DFT results

- HCOOH* → CHOH* + O* on acac-precovered Ru(10-15) (1.8 acac/nm²), 1.69 nm² cell, acac: acetylacetonate: r2SCAN+rVV10//rev-vdW-DF2 (remark: the same calculation in rev-vdW-DF2 missed its lab check on clean surfaces' barriers; the barrier may be far too high, as the path may not begin at the reactant's lowest pose; the barrier may be too low, as DFT didn't follow the whole path) ETS − EIS, with the adsorbed reactant as initial state 0.85 eV, reverse Ea relative to isolated adsorbed products 1.56 eV
- the reaction CH3CH2CH* → CH3CH2C* + H* on Ir(100): rev-vdW-DF2 (remark: this method missed its lab check) ETS − EIS, with the adsorbed reactant as initial state 0.16 eV
- Rh(acac)(CO)2(a) → Rh(acac)(CO)(a) + CO(a) over Rh(211) carrying a preadsorbed Si layer of 4.5 per nm², 1.78 nm² cell, acac: acetylacetonate: rev-vdW-DF2 (remark: this method missed its lab check on clean surfaces' barriers) ETS − EIS, with the adsorbed reactant as initial state 0.76 eV, transition-state energy referenced to the vapour-phase reactant -2.82 eV